{"compound": "Ba2ZrTaO6", "space_group": "#123", "system": "+1% [100] uniaxial strain", "method": "RPBE", "DOS near E_F (about ±0.2 eV) [states/eV per atom]": 0.201}
{"compound": "B2 CoFe", "method": "MEAM (force field)", "E − E(P21/m) [meV/atom]": 5.47}
{"compound": "K5SeCl3", "space_group": "#189", "method": "DFT-LDA", "volume [Å^3/atom]": 40.3}
{"compound": "ordered In0.25Ga0.25Al0.5N", "space_group": "#111", "system": "at a pressure of 5 GPa", "method": "hybrid DFT (HSE06)", "calculated band-gap energy [eV]": 3.16}
{"compound": "HfMoN2", "space_group": "#187", "system": "(0001) in-plane biaxial strain of +1.5%", "method": "BLYP", "DOS near E_F (about ±0.2 eV) [states/eV per atom]": 0.653, "avg. Fermi velocity v_F [10⁵ m/s]": 2.948}
{"compound": "SrNbPS6", "space_group": "#149", "method": "DFT-LDA", "ΔH_f [eV atom⁻¹]": -0.90}
{"compound": "Lu2ScAlO6", "space_group": "#146", "method": "DFT (PBEsol)", "ΔH_f [eV atom⁻¹]": -3.41}
{"compound": "AlB5N4Sb2", "space_group": "#8", "method": "PET-OMAD-S (machine-learned potential)", "volume [Å^3/atom]": 13.6}
{"compound": "cubic perovskite LaAlO3", "system": "+2% biaxial strain parallel to (001), zero out-of-plane strain", "method": "optB86b-vdW", "E(ε) − E(0) [meV/atom]": 11.81, "⟨σ_∥⟩ (tension positive) [GPa]": 8.647}
{"compound": "Cu4AlVO8", "space_group": "P2/m", "method": "DFT (PBE)", "Cu-site bond distance averaged over the first neighbor shell [Å]": 2.106}
{"compound": "ordered GeS0.75Te0.25", "space_group": "#166", "method": "DFT (r2SCAN)", "volume [Å^3/atom]": 21.3}
{"compound": "fcc Pd", "method": "DFT (PBEsol)", "bulk modulus [GPa]": 205, "experiment": "bulk modulus = 187 GPa (fcc, 298 K, annealed)"}
{"compound": "MgCdSSe", "space_group": "Pmm2", "method": "LDA (VWN)", "calculated band-gap energy [eV]": 1.46}
{"compound": "TiW", "space_group": "#11", "system": "(001) in-plane biaxial strain of +1.5%", "method": "DFT (r2SCAN)", "remark": "without LO-TO splitting", "ω_max(Γ) [cm⁻¹]": 269}
{"compound": "ordered Ba1.5Sr0.5SnO4", "space_group": "#38", "method": "rigid-ion Morse (force field)", "volume [Å^3/atom]": 16.0}
{"compound": "LaFeLu2O6", "space_group": "Amm2", "method": "DFT (PBE)", "ΔH_f [eV atom⁻¹]": -2.86}
{"compound": "Sn3GeSi2N8", "space_group": "Pm", "system": "+2% biaxial strain in the (100) plane, other dimensions held", "method": "DFT (PBE)", "E(ε) − E(0) [meV/atom]": 9.798, "⟨σ_∥⟩ (tension positive) [GPa]": 5.787}
{"compound": "AuCoSn2", "space_group": "Pmma", "method": "AM05", "remark": "doubtful: it includes the strain energy of another functional's geometry", "ΔH_f [eV atom⁻¹]": -0.15}
{"compound": "ordered Sn0.5Si0.5O2", "space_group": "#166", "system": "at a pressure of 4 GPa", "method": "DFT (PBEsol)", "volume [Å^3/atom]": 21.7}
{"compound": "ordered InP0.25As0.25Sb0.5", "space_group": "#156", "system": "(0001) in-plane biaxial strain of -0.75%", "method": "MACE-MPA-0+D3(BJ) (machine-learned potential)", "volume [Å^3/atom]": 30.5}
{"compound": "YLuO3", "space_group": "#156", "method": "MACE-MPA-0 (machine-learned potential)", "volume [Å^3/atom]": 13.3}
{"compound": "SrMgSe2", "space_group": "P4/mmm", "method": "PBE0@PBE", "calculated direct gap E_g,dir [eV]": 2.380}
{"compound": "YGaAlN3", "space_group": "#4", "system": "+2.4% uniaxial deformation along [010], cell otherwise fixed", "method": "PET-OMAD-S (machine-learned potential)", "E(ε) − E(0) [meV/atom]": 5.543, "uniaxial stress (tension positive) [GPa]": 5.656}
{"compound": "Li3Ru3PdO8", "space_group": "#166", "method": "PET-OMat-S (machine-learned potential)", "remark": "without LO-TO splitting", "ω_max(Γ) [cm⁻¹]": 515}
{"compound": "WTe2", "system": "sheet, +0.8% uniaxial strain in its plane, at right angles to a shortest lattice vector", "method": "DFT (PBE)", "remark": "without LO-TO splitting", "ω_max(Γ) [cm⁻¹]": 236}
{"compound": "B2 RuAl", "system": "-1.6% [001] uniaxial strain", "method": "PET-MAD-S 1.6 (machine-learned potential)", "E(ε) − E(0) [meV/atom]": 2.534, "uniaxial stress (tension positive) [GPa]": -3.881}
{"compound": "ordered InGa0.5Al0.5S3", "space_group": "#187", "system": "at a pressure of 3 GPa", "method": "vdW-DF-C09", "calculated direct gap E_g,dir [eV]": 0.327}
{"compound": "TlAsF6", "space_group": "#148", "method": "DFT (PBEsol)", "hole eff. mass (directional harmonic avg.) [m_e]": 2.622}
{"compound": "wurtzite MgSe", "space_group": "#186", "method": "DFT (PBEsol)", "elastic constant C33 [GPa]": 67.98, "elastic constant C44 [GPa]": 13.68, "Poisson's ratio ν_H in the Hill approximation": 0.363, "polycrystalline longitudinal sound velocity [km/s]": 4.527, "S-wave velocity of the polycrystalline material [km/s]": 2.099, "elastic Debye temperature θ_D [K]": 237.1}
{"compound": "SnGe7", "space_group": "R3", "method": "PET-MAD-S 1.6 (machine-learned potential)", "volume [Å^3/atom]": 22.4}
{"compound": "ordered Ta0.75Nb0.25Al2", "space_group": "#156", "method": "DFT (PBEsol)", "theoretical density [g/cm3]": 7.623, "nearest-neighbor distance averaged over all atoms [Å]": 2.647, "cell length a [Å]": 5.086, "unit-cell parameter c [Å]": 8.280, "mean Al-site bond distance (CN = 6) [Å]": 2.552}
{"compound": "ScZn3C2", "space_group": "#191", "system": "cell parameters taken from LaZn3C2", "method": "WC", "remark": "doubtful", "DOS near E_F (about ±0.2 eV) [states/eV per atom]": 0.432}